crystal, case, theory, remark, ZPE-uncorrected reaction energy (electronic energies only) [eV], ΔG at 200 °C with each gas at 1 bar [eV], ΔG at 300 °C with each gas at 1 bar [eV], ΔG at 400 °C with each gas at 1 bar [eV]
reaction MoF6(g) + SiH2I2(g) → Mo(s) + SiF4(g) + 2 HF(g) + 2 I(g), -, optB88-vdW//rev-vdW-DF2, "this method missed its lab check, putting depositions too far uphill", 0.04, -1.48, -1.82, -2.16
the reaction Ru(cymene)(tmm)(g) + 2 CH3OH(g) → Ru(s) + 7 C2H4(g) + 2 CO(g), "cymene: p-cymene, tmm: trimethylenemethane", optB88-vdW//rev-vdW-DF2, "this method missed its lab check, putting depositions too far uphill", 4.86, -0.44, -1.41, -2.38